WNbCSn (#164)
functional: PET-MAD-S 1.6 (machine-learned potential)
remark: without LO-TO splitting
highest Γ-point phonon frequency: 569 1/cm